First-principles data

Task: estimate the AM05 result for MgZnSiGeO6 (No. 146) (remark: doubtful: it includes the strain energy of another functional's geometry).
Answer: formation energy referenced to the R3 phases of MgZnGe2O6 and MgZnSi2O6 5.154 meV atom⁻¹